{"formula": "otherwise clean InP(110) surface", "case": "reaction H* + H* → H2(g) (recombinative desorption) at two top atoms that face each other across a trough (In-H and P-H), 1.47 nm² slab cell", "xc": "transition-state theory on ωB97M-V//r2SCAN+rVV10", "remark": "r2SCAN+rVV10 missed its lab check on barriers", "log10 of the rate constant of crossing the barrier in s⁻¹ (400 °C)": 5.1, "log10 of the rate constant of crossing the barrier in s⁻¹ (550 °C)": 6.5, "log10 of the rate constant of crossing the barrier in s⁻¹ (700 °C)": 7.5}
{"formula": "Pt(MeCp)Me3 adsorbed on bare β-Si3N4(0001)", "case": "adsorbed as the whole molecule, 0.67 per square nanometre", "xc": "r2SCAN+rVV10", "remark": "not checked against measurements; partly dissociated, with a bond stretched by over 18%; the surface is metastable, as it has a lower form; at best metastable, as a reacted form is lower in r2SCAN+rVV10", "adsorption energy (negative if bound) [eV]": -2.41}